DFT results

compound & symmetry & system & method & remark & work function [eV] & experiment \\
\hline
C54 titanium digermanide(100) surface & - & film 4.9 angstroms in thickness & revPBE & - & 4.5 & - \\
FeB-type hafnium monosilicide(100) surface & - & film 6.8 angstroms in thickness & DFT (r2SCAN) & - & 2.8 & - \\
hexagonal TiTaSi2(010) surface & P-6m2, no. 187 & film 7.3 angstroms in thickness & DFT (PBEsol) & - & 3.6 & - \\
α-molybdenum digermanide(010) surface & - & film 5.2 angstroms in thickness & DFT (PBEsol) & - & 4.5 & - \\
ScB2 & - & (11-20) film, about 11 Å thick, with Zr for the outermost Sc & DFT-LDA & - & 4.0 & - \\
HfMoFe2Sb2 & R3m & (11-20) surface, 4.2 Å film & DFT (PBEsol) & doubtful & 4.3 & - \\
Ti2CrN3 & I4/mmm & (110) surface, 8.4 Å film & DFT-LDA & - & 3.6 & - \\
monoclinic Ni2GeSi(001) surface & P21, no. 4 & film 9.4 angstroms in thickness & DFT (PBE) & - & 4.5 & - \\
orthorhombic TaNbAsP(010) surface & Imm2, no. 44 & film 5.1 angstroms in thickness & DFT (PBEsol) & - & 4.5 & - \\
cubic ruthenium dioxide (RuO2) & Pa-3, no. 205 & (110) surface, film 3.4 angstroms in thickness & DFT (PBEsol) & - & 5.2 & RuO2 (P42/mnm): work function = 5 eV (approximate, electrode) \\
monoclinic Fe2Ni3(100) surface & C2/m, no. 12 & film 7.2 angstroms in thickness & DFT (PBEsol) & - & 4.2 & - \\
tetragonal NbWO4(100) surface & I-4m2, no. 119 & film 8.0 angstroms in thickness & optB86b-vdW & - & 3.9 & - \\